{"formula": "H/Si0.5Ge0.5(100)-(2×1) (1 H per dimer atom) + HCl (1.6 nm⁻²)", "case": "recoil ejection of GeH2 from the surface, kick along the outward normal to the group GeH2 as a whole, which has 1 Ge-Ge and 1 Ge-Si bonds to the surface and whose Ge lies 1.82 Å below the highest atom, 1.22 nm² cell at 0 K, one trajectory after a recoil of 5.786 eV", "xc": "r2SCAN molecular dynamics", "largest substrate-atom displacement u_max at the instant the emitted GeH2 gets clear [Å]": 0.58}
{"formula": "Si(100)-(2×1), with one Cl on each dimer atom, then modified (Cl replaced by F: 6.8 per nm²)", "case": "recoil ejection of SiF from the surface, kick along the outward normal to the group SiF as a whole, which has 3 Si-Si bonds to the surface and whose Si lies 1.51 Å below the highest atom, 1.18 nm² cell at 0 K, one trajectory after a recoil of 8.553 eV", "xc": "r2SCAN molecular dynamics", "largest substrate-atom displacement u_max at the instant the emitted SiF gets clear [Å]": 1.26}
{"formula": "α-quartz SiO2(0001) with 9.7 F per nm²", "case": "recoil ejection of SiF2 from the surface, 17.83 eV of recoil energy imparted along the outward normal to the entire SiF2 moiety, attached via 2 Si–O bonds with its Si lying 1.29 Å beneath the topmost atom, 1.44 nm² simulation cell, 0 K, single run", "xc": "r2SCAN molecular dynamics", "remark": "may be off, as the trajectory didn't conserve energy well", "largest substrate-atom displacement u_max at the instant the emitted SiF2O gets clear [Å]": 1.76}
{"formula": "β-Si3N4(0001) with OH and NH coverages of 6.0 and 6.0 nm⁻²", "case": "recoil ejection of NH from the surface, 11.47 eV of recoil energy imparted along the outward normal to the entire NH moiety, attached via 2 N–Si bonds with its N lying 1.35 Å beneath the topmost atom, 1.50 nm² simulation cell, 0 K, single run", "xc": "r2SCAN molecular dynamics", "largest substrate-atom displacement u_max at the instant the emitted NH gets clear [Å]": 1.01}